DFT results

Rh2NbSn (space group I4/mmm) / PBE / E_f: -0.45 eV per atom
Li-Rh-Ga compound LiRh2Ga (space group Fm-3m) / r2SCAN / E_f: -0.55 eV per atom
Si3O5(OH)2 (space group C2) / r2SCAN+rVV10 / frequency of the lowest Γ-point optical mode: 50 1/cm / highest Γ-point phonon frequency including LO–TO splitting: 3390 1/cm
Hf-Os-Ir-Sn compound Hf5Os2Ir4Sn3 (space group R3m) / PBE / E_f: -0.69 eV per atom